* YSb2 [C2/m, No. 12]: r²SCAN+rVV10 unscreened plasma energy of free electrons 4.32 eV, least unscreened plasma energy over polarisations 1.65 eV, lowest plasmon 15.29 eV, sunlight absorbed by an opaque piece 45 %, daylight through a 10 nm film 35 %, width of hyperbolic range 0.38 eV
* Sc3TaRh4 [P4/mmm, No. 123]: r²SCAN field gradient Vzz (Ta) 2.41 ×10²¹ V/m², field gradient's asymmetry (Ta) 0.00, quadrupole coupling size (Ta) 185 MHz, highest NQR line (Ta) 39.5 MHz
* VCo8 [I4/mmm]: r²SCAN width of hyperbolic range 0.00 eV, mean interband ε2 from 800 to 2500 nm 53
* ScNiRhPt [Pmmm, No. 47]: r²SCAN plasma frequency 5.02 eV, rms Fermi velocity 4.63 ×10⁵ m/s, resistivity times mean free path 9.83 ×10⁻¹⁶ Ω m², lowest plasma frequency 4.77 eV, highest plasma frequency 5.15 eV, resistivity times mean free path along best axis 9.58 ×10⁻¹⁶ Ω m²